DFT results

[DFT (LDA)] ordered Ge0.75Si0.25 (space group P-6m2), +2% strain applied along the [0001] axis: strain-induced change in total energy = 4.542 meV per atom, uniaxial stress (+ tensile, − compressive) = 3.401 GPa
[DFT (r2SCAN)] GaTe, sheet, -0.75% biaxial strain in its plane: ionization potential = 5.53 eV
[DFT (PBE)] CuZn4O5 (space group Imm2) (remark: doubtful: the run may have ended in a false, metastable or unconverged electronic or spin state): density of states within about 0.2 eV of the Fermi energy = 0.547 states/eV per atom, largest single-site spin moment (m_max) = 0.000 Bohr magnetons
[DFT (PBE)] CoSi (space group P63/mmc), started as NiAs type: volume per atom = 12.5 Å^3/atom